Calculated properties

Compound; Symmetry; System; Functional; Result
P2 Se3 Y4; P-6m2, #187; -; GGA-PBEsol; formation enthalpy -1.4 eV atom⁻¹
ordered Ge0.5Si0.5O2 (110) surface; I41md, #109; 8.7 Å thick; HSE06@PBE; ionization energy 9.8 eV
ordered ZnS0.5Se0.5; P3m1, #156; -; PET-OMat-S (machine-learned potential); volume per atom 22 A^3/atom
As4 In8 N3 P1; R3m, #160; -; r²SCAN; density of states within about 0.4 eV of the Fermi energy 0.149 states/eV per atom